Simulation summary

Compound; Space group; Case; Theory; Remark; Result
In4TlI5; #71; Vac_In (q = 0) defect (site 1 of 2), 30-atom cell; SOGGA; -; "theoretical largest spacing between adjacent energy levels near the Fermi level 1.337 eV; theoretical energy of the lowest unoccupied state relative to the highest occupied state 0.000 eV"
Hf3NiGe2; Pnma; (100) surface, 10.6 Å film; HISS; doubtful: it includes the strain energy of another functional's geometry; surface energy σ 2.04 J/m^2
AlY8; #139; (110) face, 14.8 Å film; AM05; -; DOS within ~0.2 eV of E_F 1.545 states/eV per atom
wurtz-stannite CdAg2GeS4; -; As_S defect (site 2 of 3), 1 in 16; DFT (LDA); doubtful: the moment doesn't fit the electron count, so bands are partly filled on this k-mesh; "M_tot per cell 0.779 μ_B; largest local magnetic moment (spin contribution) 0.384 μ_B"
Zr4AuGa; P4/mcc; neutral Zr vacancy, 24-atom cell, from the pure elements; DFT-PBEsol; -; formation enthalpy 2.93 eV
MnCO3; P2/c; Ge substituting for C, 1 in 6; DFT (r2SCAN); not the ground state; substitution energy 0.99 eV
Ca2IrRhSi2; P21/m; -; DFT (r2SCAN); -; formation energy from the elements -0.89 eV atom⁻¹
YSeF; #62; P_Se defect, 1 in 8; WC; doubtful: the moment doesn't fit the electron count, so bands are partly filled on this k-mesh; "M_tot per cell 0.778 μ_B; largest local magnetic moment (spin contribution) 0.484 μ_B"
ZrGaSe; P4/nmm; neutral Se-on-Ga antisite, 24-atom cell, from the pure elements; DFT (r2SCAN); -; formation enthalpy -1.45 eV
Sn2Ge2S3Se5; #6; -; MVS; -; theoretical VBM–CBM gap 1.07 eV
PtPd5Cu6; Cmmm; -; PET-OMat-S (machine-learned potential); -; "Hill-averaged shear modulus G_H 42.71 GPa; E_VRH 117.4 GPa; ν_VRH 0.374; isotropic aggregate V_P 4.343 km s⁻¹; S-wave velocity of the polycrystalline material 1.949 km s⁻¹; Debye temperature from elastic constants 273.9 K"
AlGa5P3As3; #156; Vac_As (q = 0) defect (site 1 of 3), 36-atom cell, from the pure elements; hybrid DFT (HSE06); doubtful: it includes the strain energy of another functional's geometry; formation enthalpy 3.82 eV